DFT results

## the aqueous oxidation of the Si-Si bond of SiH3-SiH3 (a cluster model of silicon) by H2O2, 4 further explicit waters, etchant at 1 mol/L, multistep oxidation
PBE0-D3(BJ)/SMD//B3LYP-D4 results
remark: this method missed its lab check; the change with temperature is unreliable
log10 of the Eyring rate per bond in s⁻¹ (80 °C, 1 mol/L of etchant): -4.9

## InP (indium phosphide), nearest-neighbor Si_In–V_P pair, in the q = 0 charge state
r2SCAN meta-GGA results
remark: the vacancy's electrons may be shared out unevenly
Bader charge of In (mean over 2 atoms 2.8 Å from the defect's centre): 0.60 e
Bader charge of P (one atom 3.0 Å from the defect's centre): -0.97 e
Bader charge of P (mean over 2 atoms 3.1 Å from the defect's centre): -0.97 e
Bader charge of In (one atom 3.4 Å from the defect's centre): 0.75 e
Bader charge of P (mean over 2 atoms 4.1 Å from the defect's centre): -0.81 e
Bader charge of In (mean over 2 atoms 4.2 Å from the defect's centre): 0.82 e

## fluorinated anatase TiO2(101), with 10.3 F per nm², reaction TiI* + F* + SiI4(g) → TiI2* + SiFI3(g) at a top Ti atom (originally bonded to 4 O and 2 F), cell area 1.16 nm²
HSE06-D3(BJ)//r2SCAN+rVV10 results
remark: not checked against measurements; a state may be metastable
reaction energy of the ligand's uptake: -0.04 eV

## β-phase ZrF4(100) with a single added ZrF4 unit, reaction Zr(THF)* + 4 F* → ZrF4(THF)(g) at the added Zr atom (originally bonded to 6 F), cell area 1.54 nm²
ωB97M-V//r2SCAN+rVV10 results
remark: not checked against measurements
desorption energy of the etch product: 2.55 eV

## reaction Ir(C2H4)2(Cp)* → Ir(cyclo[CCHCHCHCH])(C2H4)2* + H* on Ir(211) precovered with 7.7 CO per nm², A = 1.82 nm²
harmonic transition-state theory on optB88-vdW//rev-vdW-DF2 results
remark: the same calculation in rev-vdW-DF2 missed its lab check on clean surfaces' barriers; the barrier may be far too high, as the top wasn't joined to the reactant; no saddle, as the path falls straight to the products; may be too fast, as any rise to the separated fragments isn't counted
log10 of the forward rate constant in s⁻¹ (200 °C): -0.2
log10 of the forward rate constant in s⁻¹ (300 °C): 2.0
log10 of the forward rate constant in s⁻¹ (400 °C): 3.5

## PdSi (palladium monosilicide) [Pnma], self-supporting film (orientation (100), thickness 0.56 nm), 8-atomic-layer slab, both surfaces Si-terminated, unrelaxed spacing of 0.97 Å to the subsurface Pd layer, T = 300 K, transport along [001]
PBEsol + non-self-consistent spin-orbit coupling on rescaled r2SCAN geometries results
remark: not checked against measurements
ballistic conductance per width (Fermi level shifted by -0.2 eV): 4.10 G₀/nm
ballistic conductance per width (Fermi level shifted by -0.1 eV): 3.55 G₀/nm
ballistic conductance per width (Fermi level shifted by +0.1 eV): 1.94 G₀/nm
ballistic conductance per width (Fermi level shifted by +0.2 eV): 2.09 G₀/nm

## GaN (gallium nitride), nearest-neighbor Li_Ga–O_N pair, charge +1, spin 1, about C1 symmetry, nucleus: Ga with 4 N at 1.93 to 1.95 Å, 1.95 Å from the atom with the most spin, the 3rd highest in isotropic coupling's size of 3 such
DD-PBE0 on HSE06 geometries results
remark: the isotropic part lacks core polarization
isotropic ⁶⁹Ga hyperfine coupling a: -48.5 MHz
axial ⁶⁹Ga hyperfine coupling b (A∥ = a + 2b): 1.13 MHz

## Al7BN8 [Cm], Ni_Al defect, ordered alloy, Wyckoff position 4b, coordinated by 4 N at an average distance of 1.90 Å
r2SCAN meta-GGA results
Bader charge of the Ni atom (defect charge +3): 1.10 e
Bader charge of the Ni atom (defect charge 0): 1.15 e
Bader charge of the Ni atom (defect charge -1): 0.98 e
Bader charge of the Ni atom (defect charge -2): 0.52 e
Bader charge of the Ni atom (defect charge -3): -0.17 e

## amorphous GaZnO_x (Ga/Zn = 5/1), Ga atom (bonded to 5 O; 3.84 Å from the defect) at an O vacancy holding one H (charge -1; as H on metal; the missing O was bonded to 2 Ga and 1 Zn; nearest metals Ga at 1.4 Å, Ga at 1.8 Å, Zn at 2.8 Å, Ga at 3.2 Å and Ga at 3.3 Å)
r2SCAN meta-GGA results
remark: not checked against measurements; a learned potential made the glass; metals trap two of the electrons; without the cell's charged background, about 0.2 eV higher per unit of positive charge; with the core hole its sign may differ
initial-state Ga 1s binding-energy shift (relative to its element's mean in the defect-free film): 0.03 eV
initial-state Ga 1s binding-energy shift (relative to the same atom without the defect): -0.10 eV

## reaction Al(CH3)Cl2* → AlCl2* + CH3* on Al/Cu-terminated θ-CuAl2(101)
optB88-vdW//rev-vdW-DF2 results
remark: this method puts whole depositions too far uphill
reaction energy (each species adsorbed separately): 0.23 eV

## (OH + H)/Si(100)-(2×1) (one pair per dimer, all OH on one side of the row), Cl atom (in Cl3Sn; bonded to Sn; accepting an H bond from O; one of 3 alike) of reacted SnCl4 (split into Cl3Sn (on Si) and Cl (on Si)), adsorbed at an areal density of 0.85/nm²
r2SCAN ΔSCF on r2SCAN+rVV10 geometries results
remark: its lab check passed, but had no case like this; the surface is metastable, as it has a lower form; other products may be lower
core-level Cl 2p3/2 binding energy (from the vacuum level of the adsorbate-free surface, calibrated to one measured line): 203.38 eV

## amorphous In-Ga-Zn oxide (In:Ga:Zn = 2:1:3), 90 O atoms, defect-free, quenched sample 4
r2SCAN with semicore states results
remark: such values missed their lab check; a learned potential made the glass
mean size of the quadrupole coupling C_Q of ¹⁷O (over all): 3.14 MHz
mean size of the quadrupole coupling C_Q of ¹⁷O (over the 28 bonded to 3 metals): 4.44 MHz
mean size of the quadrupole coupling C_Q of ¹⁷O (over the 59 bonded to 4 metals): 2.59 MHz
mean size of the quadrupole coupling C_Q of ¹⁷O (over the 3 bonded to 5 metals): 2.03 MHz

## bixbyite In2O3 exposing an adsorbate-free (111) plane, F atom (bonded to 2 In of the surface) of reacted HF (split into F (on In) and H (on O)), adsorbed at an areal density of 0.56/nm²
PBEsol ΔSCF on r2SCAN+rVV10 geometries results
remark: its lab check passed, but had no case like this; other products may be lower
core-level F 1s binding energy (from the vacuum level of the adsorbate-free surface, calibrated to one measured line): 688.69 eV

## ordered Hf0.5Zr0.5O2 [Pc], nearest-neighbor W_Hf–H_i pair, net magnetization 2 μB (q = -1), 1 μB (q = -2), metastable geometry for q = -2
DD-r2SCAN results
remark: such values missed their lab check
relaxation energy (charge -1, from the geometry of charge -2): 1.28 eV
Huang Rhys factor (charge -1, from the geometry of charge -2): 56
effective phonon energy (charge -1, along the -1/-2 configuration coordinate): 19 meV
relaxation energy (charge -2, from the geometry of charge -1): 1.13 eV
Huang Rhys factor (charge -2, from the geometry of charge -1): 46
effective phonon energy (charge -2, along the -1/-2 configuration coordinate): 20 meV

## (101)-oriented alpha-cristobalite SiO2 with 4.9 Q3 Si-OH surface sites per nm², loss peak (mostly the O-H stretch of hydrogen-bonded OH bonded to Si; the higher in wavenumber of 2 such) in the infrared difference spectrum (after less before, reacting groups only, field normal to the surface, 20 cm-1 line width) of the step Ta-O-H* + HfCl4 → Ta-O-HfCl3* + HCl (earlier: TaCl5 binds at O-H and loses Cl as HCl, then H2O replaces the grafted group's Cl with OH, releasing HCl (four times)), simulation cell of 1.6 nm²
r2SCAN+rVV10 results
remark: not checked against measurements; the product may have lower forms
infrared intensity lost (per cell, as that of one line of the same height): 14 km/mol

## C-type yttrium oxide, nearest-neighbor Ge_Y–Si_Y pair, ground-state configuration in each charge state
DD-r2SCAN results
remark: its two charges lie on unlike sites or axes; not checked against measurements
transition level above valence band (+2/0): 4.17 eV
pressure coefficient of the transition level's height above the valence band (+2/0): 45 meV/GPa
pressure coefficient of the transition level's depth below the conduction band (+2/0): -16 meV/GPa

## the gas-phase protolysis ZrHCl3 + H2 → ZrH2Cl2 + HCl
collision-limit rate theory on PBE0-D3(BJ)//ωB97X-D3(BJ) results
remark: the same calculation in ωB97M-V missed its lab check on rates; no saddle was found, and the real rate may be far lower
log10 of an upper bound on the rate constant in cm³ molecule⁻¹ s⁻¹ (100 °C, high-pressure limit): -35.8
log10 of an upper bound on the rate constant in cm³ molecule⁻¹ s⁻¹ (200 °C, high-pressure limit): -29.9
log10 of an upper bound on the rate constant in cm³ molecule⁻¹ s⁻¹ (300 °C, high-pressure limit): -26.0
log10 of an upper bound on the rate constant in cm³ molecule⁻¹ s⁻¹ (400 °C, high-pressure limit): -23.2

## a-InGaZnO (In:Ga:Zn = 10:1:1), Ga atom (with a share of the trapped electrons; neighbours O at 1.89, 1.89 and 1.94 Å; nearest metal In at 2.81 Å; 1.58 Å from the defect) at an O vacancy with one H 2.5 Å away (charge -1; as H on metal; the missing O was bonded to 3 In and 1 Ga; the metals nearest to the vacant site are Ga at 1.6 Å, In at 2.1 Å, In at 2.2 Å, In at 2.4 Å and In at 3.6 Å)
HSE06 on r2SCAN geometries results
remark: such values missed their lab check; a learned potential made the glass; the structure isn't a minimum in HSE06; metals trap two of the electrons, and in HSE06 such forms are almost never as stable as charge +1; the sign means little, as η is near 1
quadrupole coupling C_Q of ⁷¹Ga: -17.1 MHz
field-gradient asymmetry η: 0.92

## amorphous InGaO_x (In/Ga = 1/2), O atom (bonded to 1 In and 2 Ga; 3.44 Å from the defect) at interstitial H (charge +1; as a hydroxyl; nearest metals Ga at 2.4 Å, Ga at 2.5 Å, In at 2.5 Å, Ga at 2.6 Å and In at 2.8 Å)
r2SCAN meta-GGA results
remark: such values missed their lab check; a learned potential made the glass
quadrupole coupling C_Q of ¹⁷O: -4.96 MHz
field-gradient asymmetry η: 0.77

## 2H-WS2 (P63/mmc) with Cl on 2.08% of the S sites (7.7×10²⁰ cm⁻³), bulk layered crystal, periodic array of neutral dopants, at the undoped r2SCAN+rVV10 lattice, site symmetry 3m, no spin-orbit coupling
TASK on r2SCAN+rVV10 geometries results
remark: not checked against measurements; another form is close in energy, and other methods may prefer it; its carriers are neither clearly free nor bound
energy of the conduction valley at 0.25 of the way from K to H relative to the band edge (undoped host): 0.022 eV

## AlSb (F-43m) with S on 1.56% of the Sb sites (2.7×10²⁰ cm⁻³), periodic array of neutral dopants, at the undoped r2SCAN+rVV10 lattice, no spin-orbit coupling
TASK on r2SCAN geometries results
remark: not checked against measurements; its carriers are neither clearly free nor bound; the conduction band edge is ill-defined
shift on doping of the lowest level into which the conduction band edge splits: -0.144 eV
spectral weight of the lowest level into which the conduction band edge splits: 38 %
shift on doping of the second-lowest level into which the conduction band edge splits: 0.040 eV
spectral weight of the second-lowest level into which the conduction band edge splits: 57 %

## amorphous InZnO_x (In/Zn = 1/2), O atom (bonded to 2 In and 3 Zn; to 2 In and 2 Zn without the defect; 2.53 Å from the defect) at interstitial H (charge -1; as H on metal; nearest metals Zn at 1.6 Å, Zn at 1.9 Å, In at 2.2 Å, Zn at 3.0 Å and In at 3.4 Å)
HSE06 on r2SCAN geometries results
remark: such values missed their lab check; a learned potential made the glass; usually not the lowest form at this charge
quadrupole coupling C_Q of ¹⁷O: 1.77 MHz

## W [Im-3m], randomly placed Ar atoms on W sites, 3.0 per 100 lattice sites
DFT (PBEsol) results
density of states at the Fermi level: 0.46 states/(eV atom)

## the reaction SiH3N(CH3)2* → N(CH3)2* + SiH3* on Si-terminated tetragonal MoSi2(112) precovered with 2.4 (CH3)3CN per nm², 1.65 nm² cell
optB88-vdW//rev-vdW-DF2 results
remark: the same calculation in rev-vdW-DF2 missed its lab check on clean surfaces' barriers; DFT didn't follow the whole path
activation barrier from the adsorbed reactant: 1.32 eV
energy of the transition state relative to the gas-phase reactant: 0.80 eV

## N vacancy with 2 H atoms added near the interface between Al2O3 and GaN(0001), 1.5 Å into the GaN from its (0001) gallium-face interface with Al2O3 (interface 1)
HISS results
remark: one site in one model; the defect moves or rebonds away from this site; includes a wider rearrangement of the stack; the passivant doesn't stay bonded at the defect; its depth differs with its charge; not checked against measurements
binding energy (positive if bound) relative to 2 free H atoms (charge +3 before and after): 3.65 eV
binding energy (positive if bound) relative to 2 free H atoms (Fermi level at the VBM of GaN): 7.46 eV
binding energy (positive if bound) relative to 2 free H atoms (Fermi level at mid-gap of GaN): 3.65 eV

## amorphous Na2Si2O5, reaction Si-O + HF → Si-F + H-O of one molecule with one Si-O bond, at one 1.61 Å bond picked as typical, with the attacked Si bonded to 4 O, and the leaving O to 2 Si at an angle of 162° to the bond
rev-vdW-DF2 on r2SCAN+rVV10 geometries results
remark: barely checked against measurements; a learned potential made the glass; other bonds change too; probably about 0.2 eV too low, to judge by coupled cluster on molecules; the search is unsure in glasses with a metal; leaves out any barrier to the bond's final parting; a higher saddle may lie on the way
transition-state energy (relative to the free gas and the empty glass): 0.95 eV

## acac dissociation from adsorbed Al(acac)(CH3) to Al(CH3)* + acac* on Al-terminated Ni2Al3(10-11), acac: acetylacetonate
harmonic transition-state theory on rev-vdW-DF2 results
remark: this method missed its lab check on barriers; the barrier may be too low, as DFT didn't follow the whole path; DFT didn't follow the whole path
log10 of the forward rate constant in s⁻¹ (200 °C): 3.1
log10 of the forward rate constant in s⁻¹ (300 °C): 4.9
log10 of the forward rate constant in s⁻¹ (400 °C): 6.3
log10 of the backward rate constant in s⁻¹ (300 °C, per site at unit coverages): 6.3

## amorphous In-Ga oxide (In:Ga = 3:1), O atom (bonded to 4 In at 2.10 to 2.20 Å), defect-free, quenched sample 7
r2SCAN with semicore states results
remark: such values missed their lab check; a learned potential made the glass
quadrupole coupling C_Q of ¹⁷O: 1.64 MHz

## regular Si-Si bond + N near the SiO2/Si(001) interface (model 3), z = 1.6 Å into Si, with z = 0 at interface 1
r2SCAN meta-GGA results
remark: one site in one model; the defect moves or rebonds away from this site; its rebonding leaves an atom further out short of a bond; the same calculation in HSE06 missed its lab check
transition level above valence band of Si (+1/-1): 0.72 eV

## Hf0.5Zr0.5O2 (polar orthorhombic Pca2₁) doped with Sc on 12.5% of the cation sublattice and charge-balanced by vacancies on 3.12% of O sites, in-plane lattice fixed to the polar phase's (001) plane at +2% biaxial strain, most stable orientation of this phase, one Hf14Zr14Sc4O62 special quasirandom structure
r2SCAN meta-GGA results
remark: not checked against measurements
energy relative to the polar Pca21 film: -14.1 meV per formula unit

## the reaction CH3OH* → CH2OH* + H* on Mo(110) precovered with 2.3 acac per nm², 1.75 nm² cell, acac: acetylacetonate
harmonic transition-state theory on RPBE//rev-vdW-DF2 results
remark: the layer has a lower arrangement that the search missed; the barrier may be too high, as the path starts above the reactants' lowest state
log10 of the forward rate constant in s⁻¹ (200 °C): 1.5
log10 of the forward rate constant in s⁻¹ (300 °C): 3.5
log10 of the forward rate constant in s⁻¹ (400 °C): 4.9
log10 of the backward rate constant in s⁻¹ (300 °C, per site at unit coverages): 4.1

## zinc blende Si0.5Ge0.5, nearest-neighbor Sn_Ge–V_Si pair, an ordered alloy, charge +1, spin 1/2, about Cs symmetry, nucleus: Si with 4 Ge at 2.39 to 2.42 Å, 6.01 Å from the atom with the most spin, mean of 2 alike
r2SCAN on HSE06 geometries results
remark: sensitive to the k-mesh
net spin on the atom (in its Voronoi cell): 0.020 electrons